crystal & symmetry & system & theory & remark & energy of substitution [eV] \\
\hline
Y$_8$Sb$_3$Te$_4$ & C2/m & Bi$_{Sb}$ defect (site 1 of 2), 1 out of 6 & SOGGA & doubtful: it includes the strain energy of another functional's geometry & 0.62 \\
PdNb$_2$Se$_6$ & C2/m & Sb$_{Se}$ defect (site 2 of 3), 1 out of 30 & DFT (r2SCAN) & doubtful: it includes the strain energy of another functional's geometry & 1.75 \\
hexagonal Ta$_2$N & P$\bar{3}$1m & F$_{N}$ defect (site 1 of 2), 1 out of 9 & DFT (PBEsol) & - & 3.43 \\
Au$_2$Ag$_3$ & I4/mmm & Zn$_{Ag}$ defect (next to 4 Ag and 8 Au), 1 out of 15 & PET-OMat-S (machine-learned potential) & - & -0.28 \\
NbRu$_3$ & I4/mmm & Ir$_{Ru}$ defect (site 2 of 2), 1 out of 24 & DFT (PBEsol) & - & -0.78 \\
FeSi$_2$ & P4/mmm & Rh$_{Si}$ defect, 1 out of 16 & MACE-MPA-0 (machine-learned potential) & - & 0.18 \\
Zr$_3$Pt$_5$ & P4/mmm & Sc$_{Zr}$ defect (14-fold site), 1 out of 12 & r2SCAN+rVV10 & doubtful & -0.10 \\
TiNb$_3$Mo$_4$ & Pmmm & Ta$_{Nb}$ defect (site 1 of 2), 1 out of 12 & r2SCAN+SOC & doubtful: it includes the strain energy of another functional's geometry & -0.11 \\
ordered Hf$_{0.75}$Zr$_{0.25}$Se$_{0.75}$Te$_{1.25}$ & P3m1 & Cl$_{Te}$ defect (site 1 of 5), 1 out of 20 & MS0 & doubtful: it includes the strain energy of another functional's geometry & -1.06 \\
Ti$_5$Cu & Cmmm & Pt$_{Cu}$ defect, 1 out of 6 & DFT (r2SCAN) & - & -2.18 \\
WO$_3$ & Pm$\bar{3}$m & Au$_{W}$ defect, 1 out of 8 & DFT (r2SCAN) & - & 12.41 \\
LaZrTaN$_3$ & P2$_1$/m & P$_{N}$ defect (4-fold site), 1 out of 12 & hybrid DFT (HSE06) & - & 2.26 \\